First-principles data

crystal & symmetry & case & functional & remark & result \\
\hline
Sc$_3$Hf$_2$Pt$_3$ & P6$_3$/mcm & - & a learned potential, on a structure that the potential relaxed and DFT didn't & - & mean atomic volume of the structure optimised with a machine-learned potential and not with DFT 19.27 Å³/atom; E$_f$ (MLIP energy and geometry, not DFT-relaxed) -0.964 eV atom⁻¹; ML-potential decomposition energy (negative if stable, structure relaxed by the potential and not by DFT) 52 meV/atom \\
Ni$_2$Cu$_{49}$Ge$_6$ & Cm & - & DFT-PBEsol & - & V/N 12 Å³/atom \\
Mn2Fe7Si3 & Cmcm & - & DFT-r2SCAN & - & V/N 12 Å³/atom \\
Rb$_3$Sr$_2$NbO$_6$ & C2/m & - & r2SCAN+U ΔSCF, scaled to measurement & - & estimated lowest 4f→5d absorption energy of Ce³⁺ 2.23 eV \\
Cs$_6$Sb$_2$Se$_7$ & P-1 & - & HSE06+D3 & - & V/N 39 Å³/atom \\
YNi$_4$Sb$_2$ & I4/mcm & - & DFT-r2SCAN & - & magnetization M 0.0 μ_B/atom \\
CaMg$_4$Te$_5$ & R-3m & - & r2SCAN+rVV10 & - & mass density 4.74 g/cc; energy above the convex hull of competing phases 39 meV/atom; cohesive energy of the solid 3.37 eV atom⁻¹ \\
BeInAl$_2$AsSe$_4$ & P1 & N substituting for Se & the study of a defect (r2SCAN, against HSE06's band edges, with one trapped carrier's self-interaction removed) & - & defect formation energy (DFE) with E$_F$ at the center of the band gap, under defect-favoring growth conditions 1.91 eV \\
Ag2O3 & Fdd2 & (011) surface & DFT-r2SCAN & may be polar & surface energy 0.9 J/m^2 \\
Cu$_2$HgGeTe$_2$S$_2$ & Fmm2 & - & DFT-r2SCAN & - & V/N 24 Å³/atom \\
NdB$_3$C$_3$ & Pm-3n & - & DFT-HSE06 & 4f levels left out & calculated band-gap energy 1.0 eV \\
AgAuSc2O4 & P-6m2 & - & DFT-r2SCAN & - & mass density 6.90 g/cc; energy above the convex hull of competing phases 16 meV/atom; cohesive energy of the solid 5.68 eV atom⁻¹ \\
BeThN$_2$ & P2$_1$/m & - & SCAN & - & V/N 13 Å³/atom \\
Lu$_2$SCl$_4$ & C2/c & - & r2SCAN+U ΔSCF, scaled to measurement & - & estimated lowest 4f→5d absorption energy of Ce³⁺ 3.37 eV \\
RuIr$_3$Ga$_4$ & Im-3m & - & DFT-r2SCAN & - & E$_f$ -0.5 eV atom⁻¹ \\
ScVTe$_2$ & P-3m1 & - & r2SCAN+rVV10 & - & mass density 6.07 g/cc; energy above the convex hull of competing phases 80 meV/atom; cohesive energy of the solid 4.52 eV atom⁻¹; electronic DOS g(E$_F$) 0.60 per eV per atom \\
Pt$_5$Al & P-62m & - & DFT-r2SCAN & - & magnetization M 0.0 μ_B/atom \\
YAcGaN$_3$ & C2/c & - & DFT-HSE06 & - & calculated band-gap energy 2.9 eV \\
Y$_{11}$ScCo$_{35}$GaB$_{24}$ & Cm & - & DFT-r2SCAN & - & K$_0$ 204 GPa \\
Ba$_2$Y$_3$Te$_6$ & C2/m & - & r2SCAN+rVV10 & - & V/N 37 Å³/atom \\
dinickel germanide & P-62m & - & DFT-PBEsol & - & modulus of elasticity in shear 65 GPa; tensile modulus 176 GPa \\
CaGaI3 & Pnma & - & DFT-r2SCAN & - & V/N 41 Å³/atom \\
IrAsSe & Pmn2$_1$ & - & r2SCAN+rVV10 & - & magnetization M 0.0 μ_B/atom \\
ZrCoSi & Pnma & - & DFT-PBEsol & - & V/N 14 Å³/atom \\